Calculated properties

Q: What does revPBE give for PbTiO₃ (lead(II) titanate) (I4/mcm, no. 140) (remark: doubtful: it includes the strain energy of another functional's geometry)?
A: The E − E(Pm-3m) is -0.77 meV/atom.

Q: What does PBE give for hexagonal yttrium monoaluminate (P6₃/mmc, no. 194) (remark: doubtful: it includes the strain energy of another functional's geometry)?
A: The E − E(Pm-3m) is -56.22 meV/atom.